Simulation summary

* hexagonal BaAl2O4 [P63]: r2SCAN bulk modulus 92 GPa
* Bi6NbO8Cl7 [P21/m]: r2SCAN+D4 bulk modulus 48 GPa
* Ta10O11 [P4/mmm, #123]: r2SCAN bulk modulus 191 GPa
* Ti7CuAl4 [Pm, #6]: r2SCAN bulk modulus 116 GPa